First-principles data

Crystal & Symmetry & Method & Result \\
\hline
Na$_{2}$TcCl$_{2}$F$_{4}$ & C2/m, no. 12 & r2SCAN & electron DOS mass m$_{de}$ 6.3 m0; effective density of states in the conduction band at 300 K 3.9e+20 cm^-3; energy distance to the next-lowest conduction band with the same spin orientation 0.03 eV; separation between E$_{c}$↑ and E$_{c}$↓ 0.58 eV; valence-band hole effective mass 2.6 m0; valence-band density-of-states effective mass 2.7 m0 \\
MnCr$_{2}$GeS$_{6}$ & R3, no. 146 & r2SCAN & electron DOS mass m$_{de}$ 1.6 m0; effective density of states in the conduction band at 300 K 5e+19 cm^-3; energy distance to the next-lowest conduction band with the same spin orientation 0.28 eV; separation between E$_{c}$↑ and E$_{c}$↓ 0.07 eV; valence-band hole effective mass 1.4 m0; valence-band density-of-states effective mass 1.6 m0 \\
CsRe(H$_{3}$PO$_{4}$)(HPO$_{4}$)$_{2}$ & P$\bar{1}$, no. 2 & r2SCAN & electron DOS mass m$_{de}$ 25 m0; effective density of states in the conduction band at 300 K 3.1e+21 cm^-3; energy distance to the next-lowest conduction band with the same spin orientation 0.22 eV; valence-band density-of-states effective mass 24 m0; valence-band effective DOS at 300 K 3e+21 cm^-3; separation of the two highest valence bands in the VBM spin channel 1.87 eV \\
BaTi$_{2}$O$_{5}$ & Pnma, no. 62 & r2SCAN & electron DOS mass m$_{de}$ 2.6 m0; effective density of states in the conduction band at 300 K 1.1e+20 cm^-3; energy distance from the lowest conduction band to the next 0.00 eV; valence-band hole effective mass 5.2 m0; valence-band density-of-states effective mass 13 m0; valence-band effective DOS at 300 K 1.1e+21 cm^-3 \\
K$_{3}$AsO$_{3}$S & R3c, no. 161 & r2SCAN & electron DOS mass m$_{de}$ 0.48 m0; effective density of states in the conduction band at 300 K 8.4e+18 cm^-3; energy distance from the lowest conduction band to the next 0.84 eV; valence-band hole effective mass 23 m0; valence-band density-of-states effective mass 23 m0; valence-band effective DOS at 300 K 2.8e+21 cm^-3 \\
Y(SeO$_{3}$)Br & Pnma, no. 62 & r2SCAN & electron DOS mass m$_{de}$ 13 m0; effective density of states in the conduction band at 300 K 1.2e+21 cm^-3; energy distance from the lowest conduction band to the next 0.00 eV; valence-band hole effective mass 5.1 m0; valence-band density-of-states effective mass 10 m0; valence-band effective DOS at 300 K 8.2e+20 cm^-3 \\
CsLiTiCl$_{6}$ & P312, no. 149 & r2SCAN+rVV10 & electron DOS mass m$_{de}$ 15 m0; effective density of states in the conduction band at 300 K 1.4e+21 cm^-3; energy distance from the lowest conduction band to the next 0.00 eV; valence-band hole effective mass 9.6 m0; valence-band density-of-states effective mass 13 m0; valence-band effective DOS at 300 K 1.2e+21 cm^-3 \\
KLiSnF4 & P21/m & r2SCAN & electron DOS mass m$_{de}$ 2.8 m0; effective density of states in the conduction band at 300 K 1.2e+20 cm^-3; energy distance from the lowest conduction band to the next 0.78 eV; valence-band hole effective mass 1.9 m0; valence-band density-of-states effective mass 3.7 m0; valence-band effective DOS at 300 K 1.8e+20 cm^-3 \\
CeOBr$_{2}$ & P6$_{3}$/mmc, no. 194 & r2SCAN+rVV10 & electron DOS mass m$_{de}$ 46 m0; effective density of states in the conduction band at 300 K 7.9e+21 cm^-3; energy distance from the lowest conduction band to the next 0.00 eV; valence-band hole effective mass 1.7 m0; valence-band density-of-states effective mass 3.5 m0; valence-band effective DOS at 300 K 1.7e+20 cm^-3 \\
Ra$_{2}$InSbO$_{6}$ & Fm$\bar{3}$m, no. 225 & r2SCAN & electron DOS mass m$_{de}$ 0.18 m0; effective density of states in the conduction band at 300 K 1.9e+18 cm^-3; energy distance from the lowest conduction band to the next 4.79 eV; valence-band hole effective mass 2.3 m0; valence-band density-of-states effective mass 9.5 m0; valence-band effective DOS at 300 K 7.4e+20 cm^-3 \\
RbWAsO$_{6}$ & P312, no. 149 & r2SCAN & electron DOS mass m$_{de}$ 1.5 m0; effective density of states in the conduction band at 300 K 4.6e+19 cm^-3; energy distance from the lowest conduction band to the next 1.91 eV; valence-band hole effective mass 9.0 m0; valence-band density-of-states effective mass 23 m0; valence-band effective DOS at 300 K 2.7e+21 cm^-3 \\
TlSnVI6 & P312 & r2SCAN+U+rVV10 & electron DOS mass m$_{de}$ 4.3 m0; effective density of states in the conduction band at 300 K 2.3e+20 cm^-3; energy distance to the next-lowest conduction band with the same spin orientation 2.02 eV; valence-band hole effective mass 5.1 m0; valence-band density-of-states effective mass 7.1 m0; valence-band effective DOS at 300 K 4.7e+20 cm^-3 \\
Tl$_{2}$CdCl$_{4}$ & Pbam, no. 55 & r2SCAN+rVV10 & electron DOS mass m$_{de}$ 1.0 m0; effective density of states in the conduction band at 300 K 2.5e+19 cm^-3; energy distance from the lowest conduction band to the next 0.06 eV; valence-band hole effective mass 1.5 m0; valence-band density-of-states effective mass 3.2 m0; valence-band effective DOS at 300 K 1.4e+20 cm^-3 \\
Li3Mg2NpO6 & C2/m & r2SCAN & electron DOS mass m$_{de}$ 7.1 m0; effective density of states in the conduction band at 300 K 4.8e+20 cm^-3; energy distance to the next-lowest conduction band with the same spin orientation 0.06 eV; separation between E$_{c}$↑ and E$_{c}$↓ 0.48 eV; valence-band density-of-states effective mass 24 m0; valence-band effective DOS at 300 K 2.9e+21 cm^-3 \\
KCd2MoF8 & P2/m & r2SCAN+U & electron DOS mass m$_{de}$ 0.39 m0; effective density of states in the conduction band at 300 K 6.1e+18 cm^-3; energy distance to the next-lowest conduction band with the same spin orientation 2.08 eV; separation between E$_{c}$↑ and E$_{c}$↓ 0.07 eV; valence-band hole effective mass 27 m0; valence-band density-of-states effective mass 10 m0 \\
Pr$_{2}$ZnPdO$_{6}$ & P2$_{1}$/c, no. 14 & r2SCAN & electron DOS mass m$_{de}$ 2.9 m0; effective density of states in the conduction band at 300 K 1.3e+20 cm^-3; energy distance from the lowest conduction band to the next 0.00 eV; valence-band hole effective mass 2.8 m0; valence-band density-of-states effective mass 4.4 m0; valence-band effective DOS at 300 K 2.3e+20 cm^-3 \\
monoclinic CaGa$_{2}$O$_{4}$ & - & r2SCAN & electron DOS mass m$_{de}$ 0.38 m0; effective density of states in the conduction band at 300 K 5.9e+18 cm^-3; energy distance from the lowest conduction band to the next 1.68 eV; valence-band hole effective mass 31 m0; valence-band density-of-states effective mass 17 m0; valence-band effective DOS at 300 K 1.7e+21 cm^-3 \\
CrWO3 & P21/c & r2SCAN+U & electron DOS mass m$_{de}$ 6.7 m0; effective density of states in the conduction band at 300 K 4.3e+20 cm^-3; energy distance to the next-lowest conduction band with the same spin orientation 0.00 eV; valence-band hole effective mass 15 m0; valence-band density-of-states effective mass 16 m0; valence-band effective DOS at 300 K 1.6e+21 cm^-3 \\
C18H16N2O2 & P-1 & r2SCAN+rVV10 & electron DOS mass m$_{de}$ 10 m0; effective density of states in the conduction band at 300 K 8.5e+20 cm^-3; energy distance from the lowest conduction band to the next 0.00 eV; valence-band hole effective mass 20 m0; valence-band density-of-states effective mass 12 m0; valence-band effective DOS at 300 K 1e+21 cm^-3 \\
HgCdF6 & R-3 & r2SCAN & electron DOS mass m$_{de}$ 17 m0; effective density of states in the conduction band at 300 K 1.7e+21 cm^-3; energy distance to the next-lowest conduction band with the same spin orientation 0.03 eV; valence-band hole effective mass 5.9 m0; valence-band density-of-states effective mass 15 m0; valence-band effective DOS at 300 K 1.5e+21 cm^-3 \\
CuTi2O2(PO4)2 & P21/c & r2SCAN & electron DOS mass m$_{de}$ 13 m0; effective density of states in the conduction band at 300 K 1.2e+21 cm^-3; energy distance to the next-lowest conduction band with the same spin orientation 1.17 eV; valence-band hole effective mass 47 m0; valence-band density-of-states effective mass 22 m0; valence-band effective DOS at 300 K 2.6e+21 cm^-3 \\
Ca$_{3}$DySb$_{3}$ & Cc, no. 9 & r2SCAN+rVV10 & electron DOS mass m$_{de}$ 3.4 m0; effective density of states in the conduction band at 300 K 1.5e+20 cm^-3; energy distance from the lowest conduction band to the next 0.00 eV; valence-band hole effective mass 0.29 m0; valence-band density-of-states effective mass 0.36 m0; valence-band effective DOS at 300 K 5.4e+18 cm^-3 \\
CsNaMoBr6 & P312 & r2SCAN+U+rVV10 & electron DOS mass m$_{de}$ 1.5 m0; effective density of states in the conduction band at 300 K 4.5e+19 cm^-3; energy distance to the next-lowest conduction band with the same spin orientation 2.29 eV; separation between E$_{c}$↑ and E$_{c}$↓ 1.44 eV; valence-band hole effective mass 4.6 m0; valence-band density-of-states effective mass 4.6 m0 \\
Cs$_{2}$TaClF$_{6}$ & C2/m, no. 12 & r2SCAN & electron DOS mass m$_{de}$ 24 m0; effective density of states in the conduction band at 300 K 2.9e+21 cm^-3; energy distance from the lowest conduction band to the next 0.00 eV; valence-band hole effective mass 40 m0; valence-band density-of-states effective mass 27 m0; valence-band effective DOS at 300 K 3.5e+21 cm^-3 \\
RaBrCl & Pnma, no. 62 & r2SCAN+rVV10 & electron DOS mass m$_{de}$ 0.60 m0; effective density of states in the conduction band at 300 K 1.2e+19 cm^-3; energy distance from the lowest conduction band to the next 0.08 eV; valence-band hole effective mass 1.9 m0; valence-band density-of-states effective mass 2.0 m0; valence-band effective DOS at 300 K 7.3e+19 cm^-3 \\
CsPaI$_{6}$ & R$\bar{3}$m, no. 166 & r2SCAN+rVV10 & electron DOS mass m$_{de}$ 29 m0; effective density of states in the conduction band at 300 K 3.8e+21 cm^-3; energy distance from the lowest conduction band to the next 0.15 eV; valence-band hole effective mass 0.89 m0; valence-band density-of-states effective mass 0.93 m0; valence-band effective DOS at 300 K 2.3e+19 cm^-3 \\
Tl$_{2}$GeF$_{4}$ & Fmm2, no. 42 & r2SCAN & electron DOS mass m$_{de}$ 1.0 m0; effective density of states in the conduction band at 300 K 2.5e+19 cm^-3; energy distance from the lowest conduction band to the next 0.38 eV; valence-band hole effective mass 2.7 m0; valence-band density-of-states effective mass 5.7 m0; valence-band effective DOS at 300 K 3.4e+20 cm^-3 \\
Rb2PbCr2O8 & R-3m & r2SCAN & electron DOS mass m$_{de}$ 5.5 m0; effective density of states in the conduction band at 300 K 3.3e+20 cm^-3; energy distance from the lowest conduction band to the next 0.00 eV; valence-band hole effective mass 6.4 m0; valence-band density-of-states effective mass 14 m0; valence-band effective DOS at 300 K 1.3e+21 cm^-3 \\
Na$_{3}$Co(CO$_{3}$)$_{2}$Cl & Fd$\bar{3}$, no. 203 & r2SCAN+U & electron DOS mass m$_{de}$ 3.6 m0; effective density of states in the conduction band at 300 K 1.7e+20 cm^-3; energy distance to the next-lowest conduction band with the same spin orientation 0.03 eV; separation between E$_{c}$↑ and E$_{c}$↓ 0.94 eV; valence-band hole effective mass 18 m0; valence-band density-of-states effective mass 11 m0 \\
K2FePu3O12 & C2/m & r2SCAN & electron DOS mass m$_{de}$ 5.1 m0; effective density of states in the conduction band at 300 K 2.9e+20 cm^-3; energy distance to the next-lowest conduction band with the same spin orientation 0.00 eV; separation between E$_{c}$↑ and E$_{c}$↓ 0.10 eV; valence-band hole effective mass 4.9 m0; valence-band density-of-states effective mass 5.1 m0 \\
Tl$_{4}$PbU$_{3}$O$_{12}$ & Im$\bar{3}$m, no. 229 & r2SCAN & electron DOS mass m$_{de}$ 7.9 m0; effective density of states in the conduction band at 300 K 5.6e+20 cm^-3; energy distance from the lowest conduction band to the next 0.00 eV; valence-band hole effective mass 4.3 m0; valence-band density-of-states effective mass 11 m0; valence-band effective DOS at 300 K 8.7e+20 cm^-3 \\
Ba$_{3}$MgPu$_{2}$O$_{9}$ & P$\bar{3}$m1, no. 164 & r2SCAN & electron DOS mass m$_{de}$ 25 m0; effective density of states in the conduction band at 300 K 3e+21 cm^-3; energy distance to the next-lowest conduction band with the same spin orientation 0.00 eV; valence-band hole effective mass 11 m0; valence-band density-of-states effective mass 11 m0; valence-band effective DOS at 300 K 9.5e+20 cm^-3 \\